| Formula | Space group | Functional | Result |
|---|---|---|---|
| Pd2Pt8Ge | C2/m, monoclinic | r2SCAN | interband part of Im ε(ω) at a photon energy of 3 eV 13; interband part of Im ε(ω) at a photon energy of 5 eV 5.6 |
| Pd3GeBi2 | Cmc21 | r2SCAN | interband part of Im ε(ω) at a photon energy of 3 eV 14; interband part of Im ε(ω) at a photon energy of 5 eV 6.7 |
| BaSr2Au6 | P6/mmm | r2SCAN | interband part of Im ε(ω) at a photon energy of 3 eV 6.2; interband part of Im ε(ω) at a photon energy of 5 eV 4.8 |
| ScRu2Al10 | Cmcm, orthorhombic | r2SCAN | interband part of Im ε(ω) at a photon energy of 0.5 eV 46; interband part of Im ε(ω) at a photon energy of 0.75 eV 38; interband part of Im ε(ω) at a photon energy of 1 eV 38; interband part of Im ε(ω) at a photon energy of 1.25 eV 29; interband part of Im ε(ω) at a photon energy of 1.5 eV 29; interband part of Im ε(ω) at a photon energy of 2 eV 29 |
| CrMnGaC | R3m, rhombohedral | r2SCAN | interband part of Im ε(ω) at a photon energy of 0.5 eV 44; interband part of Im ε(ω) at a photon energy of 0.75 eV 43; interband part of Im ε(ω) at a photon energy of 1 eV 34; interband part of Im ε(ω) at a photon energy of 1.25 eV 26; interband part of Im ε(ω) at a photon energy of 1.5 eV 20; interband part of Im ε(ω) at a photon energy of 2 eV 33 |
| La2YHfAs4 | P2/m, monoclinic | r2SCAN+rVV10 | interband part of Im ε(ω) at a photon energy of 3 eV 10; interband part of Im ε(ω) at a photon energy of 5 eV 10 |
| PtIn6Bi2 | P-62m, hexagonal | r2SCAN+rVV10 | interband part of Im ε(ω) at a photon energy of 3 eV 12; interband part of Im ε(ω) at a photon energy of 5 eV 4.0 |
| LaMgCu2Ga2 | P-3m1, trigonal | r2SCAN | interband part of Im ε(ω) at a photon energy of 3 eV 12; interband part of Im ε(ω) at a photon energy of 5 eV 7.8 |